First-principles data

Calculations on the band of the rock of SiH2 bonded to Cl and Ge (one mode per cell) at the reacting site before the step SiH2Cl* → SiH* + HCl(g) (at two bonded surface atoms (Ge-SiH2Cl and Ge-H)) on H/Si(110) (H-capped everywhere but the reacting site) (1.3 nm² cell) with r2SCAN+rVV10 (remark: not checked against measurements; this method's intensities are noisy on Si and Ge, and weak ones by twofold or more) yield an infrared intensity per cell for polarization perpendicular to the surface of 0.3 km/mol.

With GGA-PBEsol, we obtain for the band of the scissor of NH2 bonded to Hf and Si (mixed with the scissor of NH2 bonded to Si; 2 modes per cell) at the reacting site after the step N-H* + HfCl4 → N-HfCl3* + HCl on α-cristobalite SiO2(101) slab bearing 4.9 NH2 per square nanometer of surface (1.6 nm² cell) (remark: not checked against measurements; one of several forms of this termination; the product may have lower forms; rough, from few k-points) an IR band intensity per simulation cell (sum over both field directions parallel to the surface) of 18 km/mol.